DFT results

Task: estimate the r²SCAN ΔSCF result for an In atom (with a share of the trapped electrons; neighbours O at 2.07, 2.30 and 2.31 Å; nearest metal In at 2.80 Å; 1.41 Å from the defect) at an O vacancy holding one H (charge -1; as H on metal; the missing O was bonded to 2 In and 1 Zn; nearest metals In at 1.4 Å, In at 2.4 Å, Zn at 2.6 Å, Ga at 3.1 Å and In at 3.7 Å) in amorphous InGaZnO4 of low density (4.75 g/cm³) (remark: not checked against measurements; a learned potential made the glass; metals trap two of the electrons, and in HSE06 such forms are almost never as stable as charge +1; without the cell's charged background, about 0.2 eV higher per unit of positive charge).
Answer: core-level In 3d binding-energy shift (relative to its element's mean in the defect-free film) -0.46 eV

Task: estimate the r²SCAN ΔSCF result for an In atom (with a share of the trapped electrons; neighbours O at 2.10, 2.24, 2.28, 2.31 and 2.35 Å; nearest metal Ga at 2.83 Å; 1.9 Å from the defect) at an O vacancy (charge 0; the missing O was bonded to 2 In and 2 Ga; nearest metals Ga at 1.8 Å, In at 1.9 Å, Ga at 2.2 Å, In at 2.7 Å and Ga at 3.3 Å) in amorphous In-Ga oxide (In:Ga = 3:1) (remark: not checked against measurements; a learned potential made the glass; it may ionize in a larger cell).
Answer: core-level In 3d binding-energy shift (relative to its element's mean in the defect-free film) -0.43 eV